Simulation summary

At the r2SCAN + T-matrix and Boltzmann transport level, Br on C's site in 3C-SiC in F-43m (charge +3, no free-carrier scattering, 1e20 defects/cm³) (remark: this method missed its lab check on dopants that give free carriers; may not be converged in the phonon mesh) shows a lattice thermal conductivity at 300 K (with only the defect's mass change) of 229 W/(m K).